SevenNet-0 (machine-learned potential) run on Ca2AgGa (space group Fm-3m) finished: longitudinal sound velocity v_l (polycrystalline) = 3.845 km s⁻¹, isotropic aggregate V_S = 2.041 km s⁻¹, elastic Debye temperature θ_D = 231.0 K